r2SCAN meta-GGA run on orthorhombic cadmium orthosilicate [Pnma], (130) surface plane finished: surface energy = 1.0 J/m2
r2SCAN+U run on orthorhombic CaNiO3 [Pnma] finished: density = 4.43 g/cm³, energy above competing phases = 18 meV/atom
r2SCAN+rVV10 run on tetragonal LaIn3Te6 [P4/ncc] finished: shear modulus = 16 GPa, Young's modulus = 39 GPa
r2SCAN meta-GGA run on hexagonal ScHf [P-6m2], (10-12) surface plane finished: surface energy = 1.7 J/m2
the study of doping limits (r2SCAN+rVV10, against HSE06's band edges) run on monoclinic La3YS6 [P2_1/m] finished: p-type doping limit above the valence-band top = 0.35 eV, n-type doping limit below the conduction-band bottom = -0.87 eV
r2SCAN meta-GGA run on hexagonal La6PdGa2 [P-62m], (10-12) surface plane finished: work function = 2.8 eV
r2SCAN+rVV10, against HSE06's band edges run on monoclinic MgAl2SnN4 [Pc], carbon substitutional on nitrogen (CN) finished: defect's donor level, below the conduction-band bottom = 2.84 eV, dopant acceptor level above the valence-band top = 2.06 eV, defect's deepest level, from the nearer band edge = 1.46 eV
HSE06 hybrid DFT run on trigonal NaSnTe [P-3m1] finished: calculated band gap = 0.0 eV
r2SCAN meta-GGA run on orthorhombic Pd4AgHg3 [Cmmm] (remark: +0.52 eV on another face) finished: adsorption energy of H less that of S by r2SCAN = 0.31 eV
r2SCAN+rVV10 run on KBiWMoO8 [I-4] finished: volume = 14 Å³/atom
r2SCAN+rVV10 run on orthorhombic LuBi2InS6 [Pmn2_1] finished: net magnetic moment = 0.0 μB/atom
r2SCAN meta-GGA run on tetragonal YTiGe [I4/mmm] finished: net magnetic moment = 0.6 μB/atom